DFT results

methylated amorphous SiO2 as a model for SiOCH, with 2.8 Si–CH3 nm⁻² and 1.4 OH nm⁻², tricarbonyl(1,3-cyclohexadiene)ruthenium adsorbed on a full inhibitor layer of acetic acid (bound by AcOH + OH* → C2H3O2* + H2O; 0.7 per nm²), A = 1.45 nm² per cell by ωB97M-V//r2SCAN+rVV10 (remark: not checked against measurements; one patch of a glass that a learned potential made; the slab may have a lower form) => molecular ΔE_ads (negative for binding) -0.63 eV